{"compound": "NiIn", "space_group": "C2/m, #12", "method": "DFT-r2SCAN", "V/N [Å³/atom]": 16.4}
{"compound": "Fe6AlGe", "space_group": "P4/mmm", "system": "(113) surface", "method": "DFT-r2SCAN", "electron work function [eV]": 4.52}
{"compound": "Rb8WMo8Sb6TeO48", "space_group": "C2", "method": "HSEsol", "site magnetic moment (max.) [μB]": 0.38, "volume magnetization μ0M [T]": 0.02}
{"compound": "HfZrN2IBr", "space_group": "P2", "method": "DFT-r2SCAN", "V/N [Å³/atom]": 24.1}
{"compound": "CaY7Si8Te24", "space_group": "R3", "method": "r2SCAN+rVV10", "net magnetic moment μ [μB/atom]": 0.00}
{"compound": "Pd₈H₇", "space_group": "Fm3̄m, #225", "method": "DFT-r2SCAN", "shear modulus G [GPa]": 41, "E-modulus [GPa]": 114}
{"compound": "BiMg₁₆Si₇O₃₁F", "space_group": "R3m, #160", "method": "r2SCAN0", "formation energy with respect to competing phases [meV/atom]": 73}
{"compound": "NbNiSi", "space_group": "Pnma, #62", "method": "DFT-r2SCAN", "heat of formation [eV per atom]": -0.76}
{"compound": "Cs₂MgHg₂Te₄", "space_group": "Ibam, #72", "method": "DFT-r2SCAN", "calculated density [g/cm³]": 5.62, "formation energy with respect to competing phases [meV/atom]": 5, "cohesive energy [eV per atom]": 2.29}
{"compound": "vanadyl arsenate (VO(AsO₄))", "space_group": "P4/nmm, #129", "method": "r2SCAN+rVV10", "calculated density [g/cm³]": 4.01, "cohesive energy [eV per atom]": 5.05}
{"compound": "PdHf15O32", "space_group": "C2", "method": "DFT-r2SCAN", "V/N [Å³/atom]": 12.2}
{"compound": "ScAg₃Hg₄", "space_group": "Im3̄m, #229", "method": "DFT-r2SCAN", "net magnetic moment μ [μB/atom]": 0.00}
{"compound": "BaPbBi₄NiTiSi₁₂O₃₆", "space_group": "P312, #149", "method": "DFT-r2SCAN", "V/N [Å³/atom]": 13.2}
{"compound": "K₄Nb₁₂O₁₉", "space_group": "I4/mmm, #139", "system": "(001)-oriented surface", "method": "DFT-r2SCAN", "specific surface energy [J m⁻²]": 0.24}
{"compound": "wurtzite beryllium oxide", "space_group": "P6₃mc, #186", "system": "(101̄0)-oriented surface", "method": "r2SCAN+rVV10", "specific surface energy [J m⁻²]": 1.79}
{"compound": "CoNi3Pt2", "space_group": "P2/m", "method": "DFT-r2SCAN", "site magnetic moment (max.) [μB]": 2.12, "volume magnetization μ0M [T]": 0.82, "Fermi-level spin polarization magnitude [%]": 64, "min(E_non-FM) − EFM [meV per magnetic atom]": 21}